Calculated properties

According to r2SCAN+rVV10, a Cl atom (bonded to 3 Rh of the surface) of reacted SiMeCl3 (split into CH3Cl2Si (on Rh) and Cl (on Rh)) on bare Rh(111) (coverage 1.01 per nm²) (remark: other products may be lower) has a shortest Cl–Rh bond length to the surface of 2.40 Å, a longest Cl–Rh bond length to the surface of 2.45 Å and a Δz above the uppermost heavy atom of the adsorbate-free surface of 1.9 Å.